* pristine W(110), surface W atom (bonded to 10 W, and to N of the adsorbate; 0.1 Å above the adsorbate-free surface's top heavy atom; one of 2 alike) beside the adsorbed product of the step SiMe3* → SiMe2* + Me* (earlier: SiMe3(NMe2) dissociates at its bond to NMe2), surface coverage 0.88 nm⁻²: RPBE ΔSCF on r2SCAN+rVV10 geometries (remark: its lab check passed, but had no case like this; the product may have lower forms) W 4f7/2 core-level binding energy relative to EF (calibrated against one experimental peak) 31.20 eV, binding energy offset of the tungsten 4f7/2 photoemission peak from the substrate's own peak -0.19 eV